DFT results

Q: What does HSE06 give for BaLa2Pt [R3m]?
A: The electronic density of states near the Fermi level (within about 0.2 eV) is 0.968 states/eV per atom and the mean Fermi velocity ⟨vF⟩ is 2.103 10⁵ m/s.

Task: estimate the HSE06 result for CaLaSe2 [P4/mmm, tetragonal].
Answer: electronic density of states near the Fermi level (within about 0.2 eV) 0.265 states/eV per atom and mean Fermi velocity ⟨vF⟩ 8.582 10⁵ m/s

Q: What does r²SCAN+SOC give for LaPdSi [I41md, tetragonal] (uniaxial strain ε = +2.25% along [110])?
A: The electronic density of states near the Fermi level (within about 0.2 eV) is 0.588 states/eV per atom, the strain-induced change in total energy is 2.944 meV/atom and the uniaxial stress (tension positive) is 1.903 GPa.

Q: What does revTPSS give for L10 IrV [P4/mmm, tetragonal]?
A: The electronic density of states near the Fermi level (within about 0.2 eV) is 1.059 states/eV per atom and the mean Fermi velocity ⟨vF⟩ is 4.548 10⁵ m/s.